r2SCAN meta-GGA gives VTa2Mo [No. 123] a calculated band gap of 0.00 eV. r2SCAN meta-GGA predicts that strontium hafnate [No. 63] (+2% biaxial strain in the (001) plane, other dimensions held) has a mean distance to the nearest neighbour of 2.210 Å, a shortest distance from Sr to its first shell of neighbours of 2.592 Å and a longest distance from Sr to its first shell of neighbours of 2.808 Å. DFT-LDA gives SnGe6Si [No. 82] (remark: doubtful: the gap is so narrow that the bands may be crossed or inverted) a calculated band gap of 0.07 eV. PET-OMAD-S+D3(BJ) (machine-learned potential) predicts that Sr3BiBr3 [No. 221] has a volume of 35.8 Å³ per atom. r2SCAN meta-GGA gives NbSn [No. 198] a resistivity at 300 K of 38.6 μΩ cm. DFT-LDA gives CaSc2Au3 [No. 123] a volume of 19.5 Å³ per atom. HSE06 hybrid DFT predicts that BaCa2P2 [No. 164] has a calculated band gap of 2.18 eV. DFT (PBEsol) gives MnFe3 [P63/mmc] (remark: doubtful) a density of states within about 0.2 eV of the Fermi level of 0.941 states/eV per atom, a spin polarisation near the Fermi level of -19.67 % and a largest spin moment on one atom of 1.084 μB. PET-OMAD-S (machine-learned potential) predicts that La3PSe2 [C2/m] has a volume of 27.2 Å³ per atom. r2SCAN meta-GGA predicts that BaPt2In2 [No. 139] (at 3 GPa) has a lattice constant a of 4.498 Å, a lattice constant c of 11.61 Å, a density of 10.71 g/cm³, a mean distance to the nearest neighbour of 2.855 Å and a mean distance from the In site to its 4 nearest neighbours of 2.741 Å. PET-OMat-S (machine-learned potential) gives Sn2Ge3S2Se3 [R3m] (at 0.5 GPa) a volume of 24.1 Å³ per atom. r2SCAN meta-GGA gives LiFeF4 [No. 65] (+0.8% uniaxial strain along [100]) a calculated band gap of 2.10 eV. r2SCAN meta-GGA gives YbHgSn [No. 186] (-2% biaxial strain in the (0001) plane) a volume of 25.2 Å³ per atom. PBEsol0 gives HfAuGa [No. 216] (+3% biaxial strain in the (001) plane, other dimensions held) a calculated smallest direct gap of 1.779 eV. PET-MAD-S 1.6+D3(BJ) (machine-learned potential) predicts that InSiS3 [No. 162] (-0.5% biaxial strain in the (0001) plane) has a lowest optical phonon at the zone centre (negative if imaginary) of 60.33 cm⁻¹. vdW-DF3-opt1 predicts that NaLi3HfS4 [P-43m] has an energy of formation of -1.45 eV per atom. PET-OMAD-S (machine-learned potential) predicts that MoPd2 [No. 71] has a volume of 14.5 Å³ per atom. r2SCAN meta-GGA predicts that SrCaSb2O4Cl2 [No. 38] (remark: without LO-TO splitting) has a top optical phonon of 610 cm⁻¹. AM05 gives CaPbWO6 [P312] a calculated smallest direct gap of 1.771 eV. PET-OMat-S (machine-learned potential) gives InAl3BN5 [R3m] a volume of 10.7 Å³ per atom. r2SCAN meta-GGA gives titanium orthosilicate [No. 186] a volume of 20.5 Å³ per atom. DFT (PBEsol) gives Nb5Sn [No. 65] a bulk modulus of 175 GPa. AM05 gives YPd [No. 63] a density of states within about 0.2 eV of the Fermi level of 0.681 states/eV per atom and a mean Fermi velocity of 4.863 10⁵ m/s. vdW-DF3-opt1 predicts that GaBNP [Pmc21] (-3.6% uniaxial strain along [100], other dimensions held) has a calculated smallest direct gap of 0.505 eV.